DFT results

r2SCAN meta-GGA predicts that thorium chloride (ThCl2) (P-3m1) has a minimum plasma energy over polarizations of 0.32 eV, a flat-surface solar absorptance of 50 %, a plasmonic figure of merit −ε′/ε″ at 633 nm of 1.11, a R(633 nm) of 61 % and a luminous transmittance in daylight (10 nm film) of 84 %.

r2SCAN meta-GGA gives NaAsS2 (P2_1) a magnetization M of 0.00 μ_B/atom.

DFT (PBEsol) predicts that silver cadmium antimonide (AgCdSb) (F-43m) has a superconducting coherence length in the clean limit of 710 nm, a λ × mean-squared phonon energy of 41 meV², a Fermi-surface variation of the superconducting energy gap Δ of 42 %, a London magnetic penetration depth of the defect-free crystal of 47 nm and an ω_log of 5.1 meV.

r2SCAN meta-GGA predicts that LiMoSbO6 (Pbcn) has a mean atomic volume of 11.2 Å3/atom.

r2SCAN meta-GGA predicts that strontium gallium hydride (SrGa2H2) (P-3m1) has a ΔH_f of -0.52 eV atom⁻¹.

anisotropic Eliashberg theory in PBEsol gives intermetallic HfAu4 (I4/m) a superconducting transition temperature from anisotropic Eliashberg theory of 0.0 K.

r2SCAN, of the electrons alone, at long wavelengths predicts that lithium barium bromide (LiBaBr3) (Cmcm) has an optical anisotropy Δn of 0.017 and an optical index n of 1.848.

DFT (PBE) gives intermetallic CoBe12 (I4/mmm) a magnetization M of 0.00 μ_B/atom.

DFT (PBEsol) predicts that Ti3Ag3O (P4/mmm) has an electrical resistivity at 300 K of 14.1 μΩ·cm.

r2SCAN meta-GGA gives thulium copper gallium oxide (TmCuGaO4) (R3m) a mean atomic volume of 11.9 Å3/atom.

r2SCAN meta-GGA gives PbLaOF3 (R3m) a magnetization M of 0.00 μ_B/atom.

r2SCAN+rVV10 gives lithium beryllium chloride (LiBeCl3) (C2/m) a mean atomic volume of 19.1 Å3/atom.